{"formula": "BiAlSbO6", "sg": "P-31c, trigonal", "xc": "DFT-r2SCAN", "interband ε_2 at 0.5 eV": 0.04, "interband ε_2 at 0.75 eV": 0.01, "interband ε_2 at 1 eV": 0.05, "interband ε_2 at 1.25 eV": 0.83, "interband ε_2 at 1.5 eV": 1.2, "interband ε_2 at 2 eV": 1.2}
{"formula": "BaPdN", "sg": "P4_2/mmc, tetragonal", "xc": "DFT-r2SCAN", "interband ε_2 at 0.5 eV": 18, "interband ε_2 at 0.75 eV": 12, "interband ε_2 at 1 eV": 4.8, "interband ε_2 at 1.25 eV": 2.6, "interband ε_2 at 1.5 eV": 2.5, "interband ε_2 at 2 eV": 3.3}
{"formula": "GeTe", "sg": "R-3m", "xc": "r²SCAN+rVV10", "interband ε_2 at 3 eV": 28, "interband ε_2 at 5 eV": 6.1}
{"formula": "La5NS4", "sg": "R-3m, rhombohedral", "xc": "DFT-r2SCAN", "interband ε_2 at 3 eV": 3.3, "interband ε_2 at 5 eV": 3.6}
{"formula": "ScRhAs", "sg": "Pnma, orthorhombic", "xc": "DFT-r2SCAN", "interband ε_2 at 0.5 eV": 30, "interband ε_2 at 0.75 eV": 14, "interband ε_2 at 1 eV": 16, "interband ε_2 at 1.25 eV": 17, "interband ε_2 at 1.5 eV": 20, "interband ε_2 at 2 eV": 17}
{"formula": "Y8SnGe3Te4", "sg": "R-3m, rhombohedral", "xc": "r²SCAN+rVV10", "interband ε_2 at 0.5 eV": 11, "interband ε_2 at 0.75 eV": 10, "interband ε_2 at 1 eV": 13, "interband ε_2 at 1.25 eV": 14, "interband ε_2 at 1.5 eV": 14, "interband ε_2 at 2 eV": 11}
{"formula": "CrHfN2", "sg": "R-3m, rhombohedral", "xc": "DFT-r2SCAN", "interband ε_2 at 0.5 eV": 25, "interband ε_2 at 0.75 eV": 8.9, "interband ε_2 at 1 eV": 3.5, "interband ε_2 at 1.25 eV": 2.7, "interband ε_2 at 1.5 eV": 2.4, "interband ε_2 at 2 eV": 4.2}
{"formula": "V", "sg": "Fd-3m, cubic", "xc": "DFT-r2SCAN", "interband ε_2 at 0.5 eV": 45, "interband ε_2 at 0.75 eV": 43, "interband ε_2 at 1 eV": 44, "interband ε_2 at 1.25 eV": 49, "interband ε_2 at 1.5 eV": 51, "interband ε_2 at 2 eV": 48}
{"formula": "Ga3Se4", "sg": "P-43m", "xc": "r²SCAN+rVV10", "interband ε_2 at 3 eV": 2.7, "interband ε_2 at 5 eV": 8.5}
{"formula": "LaPtCuSn2", "sg": "P4/nmm, tetragonal", "xc": "DFT-r2SCAN", "interband ε_2 at 0.5 eV": 37, "interband ε_2 at 0.75 eV": 24, "interband ε_2 at 1 eV": 17, "interband ε_2 at 1.25 eV": 15, "interband ε_2 at 1.5 eV": 15, "interband ε_2 at 2 eV": 16}
{"formula": "Sc2NiGa8", "sg": "P4/mmm, tetragonal", "xc": "DFT-r2SCAN", "interband ε_2 at 0.5 eV": 49, "interband ε_2 at 0.75 eV": 40, "interband ε_2 at 1 eV": 38, "interband ε_2 at 1.25 eV": 34, "interband ε_2 at 1.5 eV": 31, "interband ε_2 at 2 eV": 32}
{"formula": "Y3ScC2Te2", "sg": "P3m1, trigonal", "xc": "DFT-r2SCAN", "interband ε_2 at 0.5 eV": 1.9, "interband ε_2 at 0.75 eV": 1.2, "interband ε_2 at 1 eV": 5.9, "interband ε_2 at 1.25 eV": 6.6, "interband ε_2 at 1.5 eV": 9.3, "interband ε_2 at 2 eV": 9.9}
{"formula": "Ca2Mg3Au2", "sg": "C2/m", "xc": "DFT-r2SCAN", "interband ε_2 at 0.5 eV": 76, "interband ε_2 at 0.75 eV": 70, "interband ε_2 at 1 eV": 44, "interband ε_2 at 1.25 eV": 25, "interband ε_2 at 1.5 eV": 17, "interband ε_2 at 2 eV": 11}
{"formula": "TaNi2Te3", "sg": "P2_1/m, monoclinic", "xc": "r²SCAN+rVV10", "interband ε_2 at 3 eV": 12, "interband ε_2 at 5 eV": 9.6}
{"formula": "La4Ga2Si5", "sg": "P2/m, monoclinic", "xc": "DFT-r2SCAN", "interband ε_2 at 0.5 eV": 45, "interband ε_2 at 0.75 eV": 34, "interband ε_2 at 1 eV": 29, "interband ε_2 at 1.25 eV": 31, "interband ε_2 at 1.5 eV": 30, "interband ε_2 at 2 eV": 19}
{"formula": "ScGa3Al2", "sg": "Cmmm, orthorhombic", "xc": "DFT-r2SCAN", "interband ε_2 at 3 eV": 21, "interband ε_2 at 5 eV": 6.4}
{"formula": "Sr2RuRh3Si4", "sg": "P-4m2, tetragonal", "xc": "DFT-r2SCAN", "interband ε_2 at 0.5 eV": 30, "interband ε_2 at 0.75 eV": 25, "interband ε_2 at 1 eV": 20, "interband ε_2 at 1.25 eV": 16, "interband ε_2 at 1.5 eV": 17, "interband ε_2 at 2 eV": 14}
{"formula": "Mn3Pd4Al", "sg": "I4/mmm, tetragonal", "xc": "DFT-r2SCAN", "interband ε_2 at 0.5 eV": 53, "interband ε_2 at 0.75 eV": 47, "interband ε_2 at 1 eV": 34, "interband ε_2 at 1.25 eV": 29, "interband ε_2 at 1.5 eV": 28, "interband ε_2 at 2 eV": 21}
{"formula": "TiVCP", "sg": "P-3m1, trigonal", "xc": "DFT-r2SCAN", "interband ε_2 at 3 eV": 13, "interband ε_2 at 5 eV": 11}
{"formula": "RuSn2", "sg": "I4/mcm, tetragonal", "xc": "DFT-r2SCAN", "interband ε_2 at 0.5 eV": 32, "interband ε_2 at 0.75 eV": 31, "interband ε_2 at 1 eV": 31, "interband ε_2 at 1.25 eV": 29, "interband ε_2 at 1.5 eV": 13, "interband ε_2 at 2 eV": 8.1}
{"formula": "SrPd2Zn3", "sg": "P6/mmm, hexagonal", "xc": "DFT-r2SCAN", "interband ε_2 at 3 eV": 5.8, "interband ε_2 at 5 eV": 5.2}
{"formula": "Hf2ZrIrN", "sg": "Cmcm, orthorhombic", "xc": "DFT-r2SCAN", "interband ε_2 at 3 eV": 11, "interband ε_2 at 5 eV": 10}
{"formula": "Cu2ZnSbS4", "sg": "I-42m, tetragonal", "xc": "DFT-r2SCAN", "interband ε_2 at 3 eV": 6.2, "interband ε_2 at 5 eV": 6.8}
{"formula": "MgSc5Se8", "sg": "F-43m", "xc": "r²SCAN+rVV10", "interband ε_2 at 3 eV": 8.3, "interband ε_2 at 5 eV": 8.8}